Simulation summary

formula	symmetry	case	method	remark	result
Li2GeMoN4	No. 82	-	r2SCAN+rVV10	-	computed smallest direct gap 2.043 eV
AgCuZnAl	No. 216	-	PET-OMat-S (machine-learned potential)	-	lowest optical phonon at the zone centre (negative if imaginary) 108.3 cm⁻¹
Pt3Pd3GeSi2	P-62m	-	r²SCAN	-	energy of formation -0.64 eV/atom
Ir2B3	No. 194	-	PET-OMat-S (machine-learned potential)	-	elastic constant C44 110.0 GPa; Poisson's ratio (Hill average) 0.376; longitudinal speed of sound in a polycrystal 5.230 km/s; transverse speed of sound in a polycrystal 2.334 km/s; elastic Debye temperature 362.4 K
W3MoRu2	P4/mmm	on the lattice of Nb3MoRu2	SCAN	-	computed band gap 0.00 eV
SrPt2ZnCd	No. 119	using the SrPt2ZnIn cell parameters	DFT-LDA	-	computed band gap 0.00 eV
Pb2CdS2Se	No. 164	-	PET-OMat-S (machine-learned potential)	-	volume 25.8 Å³/atom
TiPb	No. 63	-	HSE	-	computed band gap 0.00 eV
MnGaSi	No. 139	ε_biax = -2% in the (001) plane	r²SCAN	-	lattice constant a 2.882 Å; lattice constant c 18.58 Å; density 6.575 g/cm³; mean distance to the nearest neighbour 2.375 Å; shortest distance from Si to its first shell of neighbours 2.300 Å; longest distance from Si to its first shell of neighbours 2.882 Å
HgPt3Al8	No. 221	-	MACE-MPA-0 (machine-learned potential)	without LO-TO splitting	top optical phonon 316 cm-1
Li2SnO3	Cmmm	-	GGA-PBEsol	-	volume 10.4 Å³/atom
CdHgZnSe3	No. 44	-	GGA-PBEsol	without LO-TO splitting	top optical phonon 202 cm-1